Computed values

Task: estimate the r2SCAN, of the electrons alone, at long wavelengths result for F₄TeY₂ (space group R3̄m).
Answer: refractive index 2.196 and birefringence Δn 0.185

Q: What does r2SCAN, of the electrons alone give for defect chalcopyrite Ga₂S₄Zn?
A: The refractive index is 2.347 and the birefringence Δn is 0.023.